rhombohedral Ca2MgO8V2 (space group R-3m) by hybrid DFT (HSE06) => median optical transition energy 9.212 eV
triclinic Al2Rb2S3Se (space group P1) by DFT-PBEsol => median optical transition energy 6.748 eV, alloy formation enthalpy from the C2/c parent compounds RbAlS2 and RbAlSe2 1.644 meV per atom
Cu2CdGeSe2S2 (space group Fmm2) by DFT-PBEsol => median optical transition energy 2.812 eV, alloy formation enthalpy from the I-42m parent compounds Cu2CdGeSe4 and Cu2CdGeS4 6.470 meV per atom
orthorhombic NbO8Sc2V (space group Amm2) by hybrid DFT (HSE06) => median optical transition energy 9.264 eV, alloy formation enthalpy from the Cmcm parent compounds ScVO4 and ScNbO4 7.371 meV per atom
monoclinic Nb3O16Sc4Ta (space group C2) by DFT (r2SCAN) => median optical transition energy 7.510 eV, alloy formation enthalpy from the Pnc2 parent compounds ScTaO4 and ScNbO4 0.469 meV per atom
tetragonal SrTe3 (space group P-421m) by HSE06+BSE => median optical transition energy 3.212 eV
Na5AgAs2 (space group C2/m) by DFT-PBEsol => median optical transition energy 2.834 eV
NaSbSe2 (space group C2/m) by DFT-PBEsol => median optical transition energy 3.034 eV